Simulation summary

a-InGaZnO$_4$ (cooling rate 270 K/ps), O atom (bonded to 1 In and 2 Ga at 1.83 to 2.38 Å), quenched sample no. 6, free of defects / DFT (r2SCAN) (remark: such values missed their lab check; a learned potential made the glass) / C_Q (e²qQ/h) of ¹⁷O: 5.77 MHz / EFG asymmetry parameter η: 0.58